HfO2 (Pca21, orthorhombic), point defect W_{Hf}, charge +1, spin 1/2, about C1 symmetry, nucleus: Hf with 7 O at 2.02 to 2.24 Å, 3.39 Å from the atom with the most spin / DD-PBE0 on HSE06 geometries (remark: the electron may be partly the host's own) / spin-up minus spin-down electron count in the atom's Voronoi cell 0.005 electrons
zincblende Si0.5Ge0.5, point defect Zn_{i}, an ordered alloy, charge +1, spin 1/2, about Td symmetry, nucleus: Si with 4 Ge at 2.40 Å, 9.91 Å from the atom with the most spin, mean of 12 alike / DD-PBE0 on HSE06 geometries / spin-up minus spin-down electron count in the atom's Voronoi cell 0.006 electrons
hexagonal La2O3 (P-3m1), N on O's site next to interstitial H, charge +1, spin 1/2, on the O site with 6 La at a mean 2.73 Å, about C1 symmetry, nucleus: La with 6 O at 2.31 to 2.79 Å and 1 N at 2.80 Å, 2.8 Å from the atom with the most spin / PBEsol on HSE06 geometries (remark: this charge is never the stable one; another electronic state than HSE06's) / spin-up minus spin-down electron count in the atom's Voronoi cell 0.002 electrons
zincblende SiC, point defect Cr_{Si}, 3C polytype, charge 0, spin 1, about Td symmetry, nucleus: Si with 4 C at 1.89 Å, 4.36 Å from the atom with the most spin, mean of 6 alike / DD-PBE0 on HSE06 geometries / spin-up minus spin-down electron count in the atom's Voronoi cell 0.000 electrons
ordered Hf0.5Zr0.5O2 (Pc, monoclinic), F_{O}–La_{Zr} center, polar orthorhombic phase, Hf and Zr in alternate (001) planes, charge +1, spin 1/2, on the O site with 2 Hf and 1 Zr at a mean 2.11 Å, about C1 symmetry, nucleus: Hf with 7 O at 2.01 to 2.33 Å, 2.09 Å from the atom with the most spin / PBEsol on HSE06 geometries (remark: a lower, rearranged state exists) / spin-up minus spin-down electron count in the atom's Voronoi cell -0.007 electrons
zinc-blende InP (F-43m), P on In's site next to P on In's site, charge +1, spin 1/2, about C1 symmetry, nucleus: In with 4 P at 2.54 to 2.61 Å, 6.35 Å from the atom with the most spin / HSE06 (remark: this charge is never the stable one) / spin-up minus spin-down electron count in the atom's Voronoi cell 0.016 electrons / s-orbital spin population in the atom's PAW sphere 0.004 electrons / PAW-sphere p spin population of the atom 0.007 electrons / integrated d spin density inside the atomic PAW sphere 0.003 electrons
sapphire (Al2O3), aluminum-site vanadium, charge +1, spin 1/2, about C1 symmetry, nucleus: Al with 6 O at 1.85 to 1.96 Å, 3.28 Å from the atom with the most spin / PBEsol on HSE06 geometries / spin-up minus spin-down electron count in the atom's Voronoi cell 0.004 electrons
3C-GaP, Si_{Ga}–v_{Ga} center, charge -1, spin 1/2, about C1 symmetry, nucleus: Si with 4 P at 2.22 to 2.30 Å, part of the defect, 4.54 Å from the atom with the most spin / HSE06 / spin-up minus spin-down electron count in the atom's Voronoi cell 0.000 electrons
monoclinic ZrO2, Nb_{Zr}–Sc_{Zr} center, charge +1, spin 1/2, about C1 symmetry, nucleus: Zr with 7 O at 2.04 to 2.27 Å, 2.18 Å from the atom with the most spin / PBEsol on HSE06 geometries (remark: a lower, rearranged state exists) / spin-up minus spin-down electron count in the atom's Voronoi cell -0.011 electrons
diamond cubic Si (Fd-3m), Au on Si's site next to interstitial Cr, charge +1, spin 1, about C3v symmetry, nucleus: Si with 3 Si at 2.33 Å and 1 Au at 2.36 Å, 4.95 Å from the atom with the most spin / DD-PBE0 on HSE06 geometries (remark: may be spin-contaminated) / spin-up minus spin-down electron count in the atom's Voronoi cell -0.158 electrons
wurtzite AlN, Li_{Al}–Ti_{Al} center, charge 0, spin 1/2, about Cs symmetry, nucleus: N with 3 Al at 1.82 to 1.84 Å and 1 Li at 1.94 Å, 3.33 Å from the atom with the most spin, mean of 2 alike / r²SCAN on HSE06 geometries / spin-up minus spin-down electron count in the atom's Voronoi cell 0.055 electrons
monoclinic Ga2O3, point defect Mo_{Ga}, charge +1, spin 1, on the Ga site with 6 O at a mean 2.00 Å, about C1 symmetry, nucleus: Mo with 6 O at 1.94 to 2.11 Å, part of the defect and with the most spin / PBEsol on HSE06 geometries / spin-up minus spin-down electron count in the atom's Voronoi cell 1.529 electrons
rutile SnO2 (P42/mnm), Zn on Sn's site next to interstitial H, charge 0, spin 1/2, about C1 symmetry, nucleus: Sn with 6 O at 2.01 to 2.15 Å, 2.15 Å from the atom with the most spin / PBEsol on HSE06 geometries / spin-up minus spin-down electron count in the atom's Voronoi cell -0.006 electrons
diamond-cubic Ge (Fd-3m), Si on Ge's site next to interstitial H, at the measured lattice, charge 0, spin 1/2, about C3v symmetry, nucleus: Ge with 4 Ge at 2.44 to 2.45 Å, 5.91 Å from the atom with the most spin, mean of 3 alike / HSE06 (remark: this charge is never the stable one; probably depends on the cell's size) / spin-up minus spin-down electron count in the atom's Voronoi cell 0.017 electrons / s-orbital spin population in the atom's PAW sphere 0.005 electrons / PAW-sphere p spin population of the atom 0.006 electrons
β-Si3N4, Al_{Si}–Hf_{Si} center, charge 0, spin 1/2, about Cs symmetry, nucleus: Si with 4 N at 1.71 to 1.72 Å, 1.72 Å from the atom with the most spin / PBEsol on HSE06 geometries / spin-up minus spin-down electron count in the atom's Voronoi cell 0.006 electrons
InGaZnO4 (P2/m, monoclinic), point defect W_{In}, Ga and Zn ordered in rows, charge +2, spin 1/2, on the In site with 6 O at a mean 2.19 Å, about Ci symmetry, nucleus: W with 6 O at 1.92 to 2.04 Å, part of the defect and with the most spin / HSE06 (remark: sensitive to the k-mesh) / spin-up minus spin-down electron count in the atom's Voronoi cell 0.763 electrons / s-orbital spin population in the atom's PAW sphere 0.065 electrons / PAW-sphere p spin population of the atom 0.002 electrons / integrated d spin density inside the atomic PAW sphere 0.735 electrons / atomic f spin population ρ_f (PAW sphere) 0.001 electrons